At the r2SCAN+rVV10 level, the reaction SnI3* + F* + HI(g) → SnI4* + HF(g) at a top Sn atom (originally bonded to 6 F) on SnF4(001) (1.65 nm² cell) (remark: not checked against measurements; a state may be metastable) shows an energy of reaction for ligand uptake of -0.06 eV.
According to rev-vdW-DF2//r2SCAN+rVV10, the reaction ZrI* + F* + HI(g) → ZrI2* + HF(g) at a top Zr atom (originally bonded to 6 F) on β-ZrF4(-111) surface (1.80 nm² cell) (remark: not checked against measurements) has an energy of reaction for ligand uptake of 0.85 eV.